When ordered Cd0.2Zn0.8Te (space group R3m) is calculated with bond-order (force field), the elastic constant C44 is 20.03 GPa, the Poisson's ratio (Hill average) is 0.331, the longitudinal speed of sound in a polycrystal is 3.590 km/s, the transverse speed of sound in a polycrystal is 1.806 km/s and the elastic Debye temperature is 197.2 K.
We ran PET-OMAD-S+D3(BJ) (machine-learned potential) on Bi2Sb2SeTe5 (space group R3m) and found that its elastic constant C44 is 38.63 GPa and its Poisson's ratio (Hill average) is 0.309.
When Hf2Zr2CN3 (space group R3m) is calculated with PET-OMat-S (machine-learned potential), the elastic constant C44 is 160.6 GPa, the Poisson's ratio (Hill average) is 0.245, the longitudinal speed of sound in a polycrystal is 6.497 km/s, the transverse speed of sound in a polycrystal is 3.773 km/s and the elastic Debye temperature is 542.3 K.
We ran GFN1-xTB (tight binding) on ordered Al0.375In0.125Ga0.5As (space group R3m) and found that its elastic constant C44 is 20.92 GPa and its highest zone-centre vibration of the computed cell is 341.9 cm⁻¹.
When NiCuAl2 (space group P4/mmm) is calculated with SevenNet-0 (machine-learned potential) (remark: doubtful: it relaxed to a cell whose proportions differ from the given one's by over 8%), the elastic constant C44 is 28.48 GPa.
When ordered In0.5Al0.5Sb0.5As0.5 (space group P3m1) is calculated with SevenNet-0 (machine-learned potential), the elastic constant C44 is 16.39 GPa, the Poisson's ratio (Hill average) is 0.341, the longitudinal speed of sound in a polycrystal is 3.890 km/s, the transverse speed of sound in a polycrystal is 1.910 km/s and the elastic Debye temperature is 205.7 K.
We ran PET-OMat-S (machine-learned potential) on CrMnSe2 (space group P-3m1) (remark: not the ground state) and found that its elastic constant C44 is 30.66 GPa, its Poisson's ratio (Hill average) is 0.206, its longitudinal speed of sound in a polycrystal is 3.555 km/s, its transverse speed of sound in a polycrystal is 2.163 km/s and its elastic Debye temperature is 267.3 K.
When ordered CdS0.5Se0.5 (space group P-4m2) is calculated with PBEsol, the elastic constant C44 is 23.84 GPa, the Poisson's ratio (Hill average) is 0.369, the longitudinal speed of sound in a polycrystal is 3.866 km/s, the transverse speed of sound in a polycrystal is 1.764 km/s and the elastic Debye temperature is 198.6 K.
When ordered PbSe0.2Te0.8 (space group R-3m) is calculated with MACE-MPA-0 (machine-learned potential), the elastic constant C44 is 30.60 GPa, the Poisson's ratio (Hill average) is 0.275, the longitudinal speed of sound in a polycrystal is 2.922 km/s, the transverse speed of sound in a polycrystal is 1.628 km/s and the elastic Debye temperature is 166.0 K.
When Hf2CO (space group R-3m) is calculated with SevenNet-0 (machine-learned potential), the elastic constant C44 is 75.25 GPa.
When Sc4Zr2TiO12 (space group R-3) is calculated with rigid-ion Morse (force field), the elastic constant C44 is 127.3 GPa, the highest zone-centre vibration of the computed cell is 818.9 cm⁻¹ and the energy of mixing from Sc4Ti3O12 and Sc4Zr3O12 in the R-3 structure is 7.593 meV/atom.
We ran MACE-MPA-0+D3(BJ) (machine-learned potential) on ordered In0.8Ga0.2As (space group R3m) and found that its elastic constant C44 is 18.59 GPa, its Poisson's ratio (Hill average) is 0.337, its Vickers hardness (empirical estimate) is 3.191 GPa, its longitudinal speed of sound in a polycrystal is 3.976 km/s, its transverse speed of sound in a polycrystal is 1.972 km/s and its elastic Debye temperature is 218.0 K.
When WSiC2 (space group P3m1) is calculated with PET-OMat-S (machine-learned potential), the elastic constant C44 is 58.07 GPa and the Poisson's ratio (Hill average) is 0.324.
We ran PBE on ordered Mg0.2Hg0.8S (space group R3m) and found that its elastic constant C44 is 14.08 GPa.
When MnCoNi6 (space group P4/mmm) is calculated with PET-OMat-S (machine-learned potential), the elastic constant C44 is 129.7 GPa.
We ran MACE-MPA-0+D3(BJ) (machine-learned potential) on Mg3SeO6 (space group R-3) and found that its elastic constant C44 is 76.74 GPa, its highest zone-centre vibration of the computed cell is 711.5 cm⁻¹, its Poisson's ratio (Hill average) is 0.269, its longitudinal speed of sound in a polycrystal is 7.825 km/s, its transverse speed of sound in a polycrystal is 4.400 km/s and its elastic Debye temperature is 668.6 K.